Within r²SCAN+U, monoclinic Bi3Co2NbO9 (Pc, no. 7) is found to have a D_calc of 8.39 g/cm^3. Within r²SCAN, trigonal CaBeO2 (P3_121, no. 152) is found to have a D_calc of 3.21 g/cm^3, a formation energy with respect to competing phases of 33 meV per atom and a crystal binding energy relative to isolated atoms of 5.96 eV per atom. Within r²SCAN+D4, monoclinic Bi2Ge4Se5S2 (Cm, no. 8) is found to have a D_calc of 6.04 g/cm^3 and a formation energy with respect to competing phases of 58 meV per atom. Within r²SCAN, trigonal Sc2CF2 (P-3m1, no. 164) is found to have a D_calc of 3.70 g/cm^3, a formation energy with respect to competing phases of -63 meV per atom and a crystal binding energy relative to isolated atoms of 6.18 eV per atom. monoclinic KGeNbO5 (P2_1/c, no. 14) was studied in r²SCAN, where its D_calc equals 4.27 g/cm^3, its formation energy with respect to competing phases equals 19 meV per atom and its crystal binding energy relative to isolated atoms equals 5.57 eV per atom. In experiments on SiO2 (hexagonal quartz-like), the density is 2.65 g/cm³. In experiments on SiO2 (phase not stated), the cohesive energy is 6.13 eV per atom. Within r²SCAN, SiO2 (P42/n) is found to have a D_calc of 3.22 g/cm^3, a formation energy with respect to competing phases of 118 meV per atom and a crystal binding energy relative to isolated atoms of 6.35 eV per atom. trigonal CaY2Se3 (P-3m1, no. 164) was studied in r²SCAN, where its D_calc equals 5.13 g/cm^3, its formation energy with respect to competing phases equals -3 meV per atom and its DOS at E_F equals 0.31 per eV per atom. Mn2AlB4 (Immm) was studied in r²SCAN, where its D_calc equals 5.09 g/cm^3, its formation energy with respect to competing phases equals 53 meV per atom, its crystal binding energy relative to isolated atoms equals 5.22 eV per atom and its DOS at E_F equals 0.21 per eV per atom. cubic Mg3TiNi2 (Fd-3m, no. 227) was studied in r²SCAN, where its D_calc equals 4.09 g/cm^3, its formation energy with respect to competing phases equals -27 meV per atom, its crystal binding energy relative to isolated atoms equals 3.44 eV per atom and its DOS at E_F equals 0.43 per eV per atom. cubic CdSc2S4 (Fd-3m, no. 227) was studied in r²SCAN+rVV10, where its D_calc equals 3.55 g/cm^3, its formation energy with respect to competing phases equals -22 meV per atom and its crystal binding energy relative to isolated atoms equals 4.98 eV per atom. ReTcSe2S2 (P-1) was studied in vdW-DF-cx, where its D_calc equals 7.27 g/cm^3 and its formation energy with respect to competing phases equals 45 meV per atom. Measurements on AlB2 (P6/mmm) find a density of 3.19 g/cm³ (hexagonal, X-ray). hexagonal aluminum diboride (P6/mmm, no. 191) was studied in r²SCAN, where its D_calc equals 3.19 g/cm^3, its formation energy with respect to competing phases equals 18 meV per atom, its crystal binding energy relative to isolated atoms equals 5.36 eV per atom and its DOS at E_F equals 0.12 per eV per atom. trigonal Pr2HfAs2F4 (P-3m1, no. 164) was studied in r²SCAN, where its D_calc equals 7.33 g/cm^3 and its formation energy with respect to competing phases equals 27 meV per atom. K2ZnSiTe4 (I-42m) was studied in r²SCAN, where its D_calc equals 4.40 g/cm^3, its formation energy with respect to competing phases equals 1 meV per atom and its crystal binding energy relative to isolated atoms equals 2.86 eV per atom. Experimentally, Bi4Te2S (R-3m) has a density of 8.3 g/cm³ (joséite-B, measured on natural mineral). joséite-B (Bi4Te2S) was studied in optB86b-vdW, where its D_calc equals 8.20 g/cm^3, its formation energy with respect to competing phases equals 7 meV per atom and its DOS at E_F equals 0.03 per eV per atom. monoclinic Y2PaCo2 (C2/c, no. 15) was studied in GGA-PBEsol, where its D_calc equals 8.58 g/cm^3 and its DOS at E_F equals 1.01 per eV per atom.